Simulation summary

Cu2HgSiTe3S (space group Cm) was studied in HSE, where its formation energy from the elements equals -0.29 eV per atom.